Calculated properties

ordered Hf0.5Ti2.5Ga2 [P4/m]
functional: PET-OMat-S (machine-learned potential)
remark: without LO-TO splitting
top zone-centre optical mode: 319 1/cm

C2H2N2S2 [Pbca], at 1.5 GPa
functional: CHGNet 0.3.0+D3(BJ) (machine-learned potential)
remark: doubtful: it relaxed to a cell whose proportions differ from the given one's by over 8%; without LO-TO splitting
top zone-centre optical mode: 2976 1/cm